{"formula": "MgZnSSe", "sg": "P3m1", "case": "(11-20) surface, 8.1 Å film", "xc": "HSE06@PBE", "theoretical E_gap [eV]": 3.56}
{"formula": "ordered Ga0.5Al0.5N", "sg": "P3m1", "case": "neutral gallium vacancy (site 1 of 2), supercell size: 32 atoms", "xc": "LDA", "remark": "doubtful: the moment doesn't fit the electron count, so bands are partly filled on this k-mesh", "theoretical maximum gap around the Fermi energy [eV]": 2.109, "theoretical gap between the highest occupied and lowest unoccupied levels [eV]": 0.000}
{"formula": "VNbTa2O10", "sg": "Pm", "xc": "LDA+U", "remark": "doubtful: the cell and its end members may not have kept one structure", "alloy formation enthalpy from the Pmc21 parent compounds TaNbO5 and TaVO5 [meV per atom]": -7.229}
{"formula": "ordered W0.25Mo0.75S0.25Se1.75", "sg": "Cm", "case": "two-dimensional (2D) nanosheet, number of layers: 1", "xc": "r2SCAN+D3(BJ)", "remark": "doubtful", "ionization potential (IP) [eV]": 5.62}